Computed values

Task: estimate the r2SCAN on r2SCAN+rVV10 geometries result for a substrate-free HfO₂ film with a thickness of 4 cation layers, cut parallel to the (101) plane of the polar Pca21 crystal (c-axis polarization, 36 Å² cell, 3 H₂O added to each surface, 1 H⁺ relocated from the positively poled to the negatively poled surface) (remark: not checked against measurements; sensitive to the arrangement of H).
Answer: vacuum level at the polarization's positive face minus that at its negative face 1.15 eV